First-principles data

When N2Sr3 (phase not stated) is measured, the formation enthalpy is -93.4 kcal/mol (298 K). r2SCAN meta-GGA gives N2Sr3 in Ia-3 an E_form of -0.66 eV/atom. r2SCAN+U predicts that ClCrO3Sr2 in P4/nmm has an E_form of -2.84 eV/atom. r2SCANh predicts that O8SnTi3 in P2/m has an E_form of -2.97 eV/atom. Experimentally, Mg2O4Ti (Fd-3m) has a formation enthalpy of -2164 kJ/mol (298 K). r2SCAN+U predicts that normal spinel Mg2O4Ti in Fd-3m has an E_form of -3.19 eV/atom. HSE06 hybrid DFT gives BaCu2O2 in I41/amd an E_form of -1.42 eV/atom. r2SCAN meta-GGA predicts that Ce3O6Rb2 in C2/m has an E_form of -3.07 eV/atom. r2SCAN meta-GGA predicts that Ca2Ge5Li2O13 in P-1 has an E_form of -2.20 eV/atom. r2SCAN meta-GGA predicts that GeSi2Ti5 in Cmcm has an E_form of -0.79 eV/atom.